Calculated properties

* (100)-oriented Ca₆HfO₈ surface in Fm-3m, #225, outermost layer Ca₂HfO₄, subsurface O, from the bulk band edges: r2SCAN VBM depth below vacuum 5.10 eV
* (111)-oriented CuSiF₆·4H₂O surface in P2₁/c, #14, outermost layer F, subsurface 2 H, from the bulk band edges: r²SCAN+rVV10 VBM depth below vacuum 7.01 eV
* (1-11)-oriented CuF₆Ru surface in P-1, #2, outermost layer half a layer of F, subsurface 2 F and CuRu, from the bulk band edges: HSE06 VBM depth below vacuum 8.45 eV
* (010)-oriented Gd₂O₆W surface in P2₁2₁2₁, #19, outermost layer Gd, subsurface O, from the bulk band edges: HSE06 VBM depth below vacuum 7.77 eV
* (100)-oriented Cs₂H₄Pd surface in P4₂/mnm, #136, outermost layer H, subsurface Cs₂PdH₂, from the bulk band edges: r²SCAN+rVV10 VBM depth below vacuum 4.62 eV
* (01-11)-oriented CHf₂N₄ surface in P-3m1, #164, outermost layer N, subsurface N and Hf₂C, from the bulk band edges: r2SCAN VBM depth below vacuum 5.79 eV
* (001)-oriented GaInSTe₃Zn surface in P1, #1, outermost layer half a layer of Ga, subsurface 2 Te, from the bulk band edges: r²SCAN+rVV10 VBM depth below vacuum 5.20 eV
* (001)-oriented CuF₂O₃W surface in P2₁/m, #11, outermost layer half a layer of Cu, subsurface 2 F, from the bulk band edges: HSE06 VBM depth below vacuum 9.56 eV
* (100)-oriented BaLa₂O₄ surface in Pnma, #62, outermost layer half a layer of Ba, subsurface O, from the bulk band edges: r2SCAN VBM depth below vacuum 3.62 eV
* (101)-oriented stannite CuGaSe₄Zn₂ surface, outermost layer half a layer of Cu, subsurface Se, from the bulk band edges: r2SCAN VBM depth below vacuum 5.29 eV
* HgZn3Se4 in Pmn21, (100) surface, ending in Se over 2 Zn, from the bulk band edges: HSE06 VBM depth below vacuum 6.09 eV
* (131)-oriented FO₇Ta₃ surface in Cmmm, #65, outermost layer half a layer of OF, subsurface 2 O, from the bulk band edges: r2SCAN VBM depth below vacuum 8.56 eV
* (010)-oriented beta-AgCuO₄P surface, outermost layer AgCuO₂, subsurface O, from the bulk band edges: r2SCAN VBM depth below vacuum 7.00 eV
* (001)-oriented BaCuLaSe₃ surface in Pnma, #62, outermost layer Ba, subsurface Se, from the bulk band edges: HSE06 VBM depth below vacuum 3.41 eV
* (001)-oriented Cd₂Hg₂MgTe₅ surface in I-4m2, #119, outermost layer half a layer of Hg, subsurface Te and Hg, from the bulk band edges: r²SCAN+rVV10 VBM depth below vacuum 5.13 eV
* (100)-oriented Bi₁₀O₂₄Se₃ surface in C2, #5, outermost layer O, subsurface Bi, from the bulk band edges: HSE06 VBM depth below vacuum 7.24 eV
* (100)-oriented As₃Ga₄P surface in P-43m, #215, outermost layer half a layer of As, subsurface 2 Ga, from the bulk band edges: r2SCAN VBM depth below vacuum 5.27 eV
* (110)-oriented Ca₂CrN₄Zn surface in Pmn2₁, #31, outermost layer Zn, subsurface N, from the bulk band edges: HSE06 VBM depth below vacuum 4.01 eV
* (01-12)-oriented shandite-type Co₃InS₂Sn surface, outermost layer CoInSn, subsurface S, from the bulk band edges: HSE06 VBM depth below vacuum 4.28 eV
* CaTiO3 in Cmcm, (010) surface, ending in Ca2O2 over O, from the bulk band edges: r2SCAN VBM depth below vacuum 4.27 eV
* (210)-oriented Cu₂S₂Sr surface in Pnma, #62, outermost layer S, subsurface S and Sr, from the bulk band edges: r2SCAN VBM depth below vacuum 4.52 eV
* (001)-oriented BaO₄Ru surface in P2₁/c, #14, outermost layer half a layer of O, subsurface Ba, from the bulk band edges: HSE06 VBM depth below vacuum 6.54 eV
* (110)-oriented Ag₃Se₂TaTe₂ surface in Cmm2, #35, outermost layer half a layer of Ag, subsurface Te, from the bulk band edges: HSE06 VBM depth below vacuum 4.62 eV
* Ag3InGa2Se6 in I-4, (110) surface, ending in 3 Se over Ag3In2Ga, from the bulk band edges: HSE06 VBM depth below vacuum 6.00 eV